DFT results

Within r2SCAN meta-GGA, Ca₂FePt₂ (Immm) is found to have an iron 3d occupation number per atom of 6.6, a barycentre of the filled part of the Fe 3d band referenced to the Fermi energy of -3.09 eV, a platinum 5d occupation number per atom of 9.3 and a barycentre of the filled part of the Pt 5d band referenced to the Fermi energy of -3.41 eV.

CaPdAuGa₂ (P4/nmm) was studied in r2SCAN meta-GGA, where its gallium 4p occupation number per atom equals 2.4 and its barycentre of the filled part of the Ga 4p band referenced to the Fermi energy equals -3.14 eV.

Within r2SCAN+U, Tl₂PbPu₃O₁₂ (P1̄) is found to have an oxygen 2p occupation number per atom of 4.4 and a normalized first moment of the occupied O 2p projected density of states about the VBM of -2.48 eV.

CdIBr2 (P-1) was studied in r2SCAN+rVV10, where its cadmium 4d occupation number per atom equals 10, its normalized first moment of the occupied Cd 4d projected density of states about the VBM equals -8.28 eV, its iodine 5p occupation number per atom equals 5.0, its normalized first moment of the occupied I 5p projected density of states about the VBM equals -1.90 eV, its bromine 4p occupation number per atom equals 5.6 and its normalized first moment of the occupied Br 4p projected density of states about the VBM equals -2.71 eV.

Within r2SCAN meta-GGA, Y2Pd4InGa3 (P-4m2) is found to have an indium 5p occupation number per atom of 2.2, a barycentre of the filled part of the In 5p band referenced to the Fermi energy of -3.37 eV, a gallium 4s occupation number per atom of 1.2, a barycentre of the filled part of the Ga 4s band referenced to the Fermi energy of -6.79 eV, a gallium 4p occupation number per atom of 2.3 and a barycentre of the filled part of the Ga 4p band referenced to the Fermi energy of -2.98 eV.

Sr₂Au₄Ga₃Si (P4̄m2) was studied in r2SCAN meta-GGA, where its gold 5d occupation number per atom equals 9.6, its barycentre of the filled part of the Au 5d band referenced to the Fermi energy equals -5.24 eV, its gallium 4s occupation number per atom equals 1.5, its barycentre of the filled part of the Ga 4s band referenced to the Fermi energy equals -6.42 eV, its gallium 4p occupation number per atom equals 2.5 and its barycentre of the filled part of the Ga 4p band referenced to the Fermi energy equals -3.09 eV.

Hf₂Ru₃Ir₃ (Pmmm) was studied in r2SCAN meta-GGA, where its hafnium 5d occupation number per atom equals 3.0, its barycentre of the filled part of the Hf 5d band referenced to the Fermi energy equals -3.00 eV, its ruthenium 4d occupation number per atom equals 7.3, its barycentre of the filled part of the Ru 4d band referenced to the Fermi energy equals -2.39 eV, its iridium 5d occupation number per atom equals 7.9 and its barycentre of the filled part of the Ir 5d band referenced to the Fermi energy equals -3.07 eV.

Within r2SCAN+rVV10, N (R3̄c) is found to have a nitrogen 2p occupation number per atom of 3.0 and a normalized first moment of the occupied N 2p projected density of states about the VBM of -1.58 eV.

Within r2SCAN meta-GGA, V3CrGa2N2 (P3m1) is found to have a vanadium 3d occupation number per atom of 3.8, a barycentre of the filled part of the V 3d band referenced to the Fermi energy of -2.47 eV, a chromium 3d occupation number per atom of 4.8, a barycentre of the filled part of the Cr 3d band referenced to the Fermi energy of -2.81 eV, a gallium 4s occupation number per atom of 1.1 and a barycentre of the filled part of the Ga 4s band referenced to the Fermi energy of -6.86 eV.

Within r2SCAN meta-GGA, ordered Sr₁.₅Ca₀.₅PaN₃ (C2/m) is found to have a protactinium 6d occupation number per atom of 2.2, a normalized first moment of the occupied Pa 6d projected density of states about the VBM of -2.45 eV, a protactinium 5f occupation number per atom of 1.6, a normalized first moment of the occupied Pa 5f projected density of states about the VBM of -1.28 eV, a nitrogen 2p occupation number per atom of 4.3 and a normalized first moment of the occupied N 2p projected density of states about the VBM of -1.54 eV.

Zn2(HPO3)2·5H2O (P-1) was studied in r2SCAN meta-GGA, where its oxygen 2p occupation number per atom equals 5.1 and its normalized first moment of the occupied O 2p projected density of states about the VBM equals -3.15 eV.

Ba2IrAl2 (R-3m) was studied in r2SCAN meta-GGA, where its barium 5p occupation number per atom equals 6.0, its barycentre of the filled part of the Ba 5p band referenced to the Fermi energy equals -14.27 eV, its iridium 5d occupation number per atom equals 8.3, its barycentre of the filled part of the Ir 5d band referenced to the Fermi energy equals -2.63 eV, its aluminum 3p occupation number per atom equals 2.5 and its barycentre of the filled part of the Al 3p band referenced to the Fermi energy equals -2.93 eV.

Na₂CeInSe₄ (P2/m) was studied in r2SCAN+rVV10, where its cerium 5d occupation number per atom equals 1.8, its cerium 4f occupation number per atom equals 1.2, its barycentre of the filled part of the Ce 4f band referenced to the Fermi energy equals -0.35 eV, its indium 5s occupation number per atom equals 1.0, its barycentre of the filled part of the In 5s band referenced to the Fermi energy equals -6.49 eV and its indium 5p occupation number per atom equals 1.5.

Rh₂Pt₃Sn (Fddd) was studied in r2SCAN meta-GGA, where its tin 5p occupation number per atom equals 2.6 and its barycentre of the filled part of the Sn 5p band referenced to the Fermi energy equals -4.80 eV.

HfNb₂Ge₂ (P4/mbm) was studied in r2SCAN meta-GGA, where its hafnium 5d occupation number per atom equals 3.0, its barycentre of the filled part of the Hf 5d band referenced to the Fermi energy equals -2.44 eV, its niobium 4d occupation number per atom equals 4.4, its barycentre of the filled part of the Nb 4d band referenced to the Fermi energy equals -2.61 eV, its germanium 4s occupation number per atom equals 1.2 and its barycentre of the filled part of the Ge 4s band referenced to the Fermi energy equals -9.99 eV.

Ba₂Ag₄Sn₃Sb (P4̄m2) was studied in r2SCAN meta-GGA, where its barium 5p occupation number per atom equals 6.0, its barycentre of the filled part of the Ba 5p band referenced to the Fermi energy equals -13.70 eV, its silver 4d occupation number per atom equals 9.8, its barycentre of the filled part of the Ag 4d band referenced to the Fermi energy equals -5.00 eV, its tin 5s occupation number per atom equals 1.7 and its barycentre of the filled part of the Sn 5s band referenced to the Fermi energy equals -7.18 eV.

Within r2SCAN meta-GGA, CoIrSe6 (P-1) is found to have a cobalt 3d occupation number per atom of 7.8, a barycentre of the filled part of the Co 3d band referenced to the Fermi energy of -2.18 eV, an iridium 5d occupation number per atom of 7.7, a barycentre of the filled part of the Ir 5d band referenced to the Fermi energy of -3.32 eV, a selenium 4p occupation number per atom of 4.2 and a barycentre of the filled part of the Se 4p band referenced to the Fermi energy of -3.95 eV.

BaAuBi (I4₁md) was studied in r2SCAN+rVV10, where its bismuth 6p occupation number per atom equals 4.3 and its barycentre of the filled part of the Bi 6p band referenced to the Fermi energy equals -2.44 eV.

K₃BP₂ (C2/c) was studied in r2SCAN+rVV10, where its potassium 3p occupation number per atom equals 6.0, its normalized first moment of the occupied K 3p projected density of states about the VBM equals -14.32 eV, its boron 2p occupation number per atom equals 2.6, its phosphorus 3p occupation number per atom equals 4.2 and its normalized first moment of the occupied P 3p projected density of states about the VBM equals -1.65 eV.

Ag₂TiGeO₅ (Cmc2₁) was studied in r2SCAN meta-GGA, where its germanium 4p occupation number per atom equals 0.9, its normalized first moment of the occupied Ge 4p projected density of states about the VBM equals -5.39 eV, its oxygen 2p occupation number per atom equals 5.0 and its normalized first moment of the occupied O 2p projected density of states about the VBM equals -3.40 eV.

Ti₈FeRh₃ (P4/mmm) was studied in r2SCAN meta-GGA, where its titanium 3d occupation number per atom equals 2.9, its barycentre of the filled part of the Ti 3d band referenced to the Fermi energy equals -1.57 eV, its iron 3d occupation number per atom equals 7.0, its barycentre of the filled part of the Fe 3d band referenced to the Fermi energy equals -1.71 eV, its rhodium 4d occupation number per atom equals 8.3 and its barycentre of the filled part of the Rh 4d band referenced to the Fermi energy equals -3.43 eV.

Within r2SCAN meta-GGA, In₂SiO₅ (Pnnm) is found to have an indium 5s occupation number per atom of 0.5, a normalized first moment of the occupied In 5s projected density of states about the VBM of -5.01 eV, an indium 5p occupation number per atom of 0.7, a normalized first moment of the occupied In 5p projected density of states about the VBM of -3.30 eV, a silicon 3p occupation number per atom of 0.9 and a normalized first moment of the occupied Si 3p projected density of states about the VBM of -4.06 eV.

PaOBr (R3̄m) was studied in r2SCAN+rVV10, where its bromine 4p occupation number per atom equals 5.2 and its normalized first moment of the occupied Br 4p projected density of states about the VBM equals -4.82 eV.

Within r2SCAN meta-GGA, Zr₃VSe₆ (R3̄) is found to have a zirconium 4d occupation number per atom of 2.9, a vanadium 3d occupation number per atom of 3.8, a barycentre of the filled part of the V 3d band referenced to the Fermi energy of -1.94 eV, a selenium 4p occupation number per atom of 4.6 and a barycentre of the filled part of the Se 4p band referenced to the Fermi energy of -3.90 eV.